DFT results

| Compound | System | Functional | Remark | in-plane optical dielectric constant (perpendicular to c) | ε∞,∥ |
|---|---|---|---|---|---|
| wurtzite Al0.67Sc0.33N with La on 16.7% of the cation sites | (0001) film at +2% biaxial strain, one quasi-random Al24Sc16La8N48 cell | r2SCAN meta-GGA | the same calculation in r2SCAN+rVV10 missed its lab check | 5.80 | 5.95 |
| wurtzite GaN with Sc on 16.7% of the cation sites | (0001) film at +3% biaxial strain, one quasi-random Ga40Sc8N48 cell | DFT (PBEsol) | the same calculation in r2SCAN+rVV10 missed its lab check | 6.30 | 6.40 |
| wurtzite AlN with 8.33% Zn and 8.33% Hf on the cation sublattice | (0001) film, in-plane biaxial strain -2%, a single quasi-random Al₄₀Zn₄Hf₄N₄₈ configuration | DFT-LDA | the same calculation in r2SCAN+rVV10 missed its lab check | 4.92 | 5.28 |
| wurtzite AlN with 16.7% In and 16.7% Gd on the cation sublattice | fully relaxed Al₃₂In₈Gd₈N₄₈ supercell, one special quasi-random structure | DFT-LDA | the same calculation in r2SCAN+rVV10 missed its lab check | 5.63 | 5.78 |